Simulation summary

Calculations on GaCo₃Ru₂ [Cmmm] with PBEsol yield a density of states within about 0.2 eV of the Fermi level of 0.982 states/eV per atom, a spin polarisation near the Fermi level of 0.34 % and a largest spin moment on one atom of 0.913 μB.
With SevenNet-l3i5 (machine-learned potential), we obtain for Ni₅Mo [P6̄2m] (remark: without LO-TO splitting) a top optical phonon of 251 cm⁻¹.
Calculations on Ga2Al4N3As3 [Cm] with r2SCAN yield a density of 4.446 g/cm³, a mean distance to the nearest neighbour of 2.063 Å, a lattice constant a of 18.63 Å, a lattice constant b of 3.536 Å, a lattice constant c of 6.164 Å and a β of the conventional cell of 108.9 °.
With r²SCAN+D3(BJ)+SOC, we obtain for β-oxygen [R3̄m] (at 0.5 GPa) a largest spin moment on one atom of 0.831 μB and a largest orbital moment on one atom, in size of 0.000 μB.